Within HSE06+D3, a two-dimensional crystal of CdZn2Se3 in P21/m (1L) is found to have an E_vac − E_CBM of 3.5 eV.

Within DFT (r2SCAN), a (100) slab of silver nickelate (AgNiO2) in C2/m (5.2 Å slab) is found to have an E_vac − E_CBM of 5.0 eV.

A two-dimensional crystal of tin monosulfide (SnS) in Cmc21 (1L) was studied in DFT (LDA), where its E_vac − E_CBM equals 3.5 eV. In experiments on SnS (Pnma), the electron affinity is 3.65 eV (single crystal, 300 K, XPS and IPES).

Within N12-SX, the (11-20) surface of Rb4SeTe in R-3m (5.8 Å film) is found to have an E_vac − E_CBM of 1.2 eV.